compound  symmetry  case  theory  remark  volume [Å3/atom]
TiPt5P  P4/mmm  (001) in-plane biaxial strain of +1%  DFT-PBEsol  -  15.1
MgAs2O6  P-421m  -  SCAN  -  9.7
In3Ga4Sb3As4  R3m  at 4.5 gigapascals  DFT (r2SCAN)  -  26.0
VNi2Si3  Fmmm  -  DFT (r2SCAN)  -  13.3
Mn5Ir4  I4/mmm  at 3 gigapascals  hybrid DFT (HSE06)  not the ground state; doubtful: the cell isn't fully relaxed  14.3
NbMoRuCu  F-43m  -  PET-OMat-S (machine-learned potential)  -  15.0
VFeGaC  P-3m1  -  MACE-MPA-0 (machine-learned potential)  -  11.4
Zr2NbFe2  Immm  -  PET-OMat-S (machine-learned potential)  -  17.2
In3Al2BP6  P3m1  at 1.5 gigapascals  DFT-PBEsol  -  21.0
In3Ga4P3Sb4  R3m  -  SevenNet-0+D3(BJ) (machine-learned potential)  -  27.2
TaNb5P6  Amm2  (100) in-plane biaxial strain of -3%  DFT-PBEsol  -  15.0
Mg2CdZnO4  Pm  +1.6% uniaxial strain along [100]  MACE-MPA-0+D3(BJ) (machine-learned potential)  -  13.0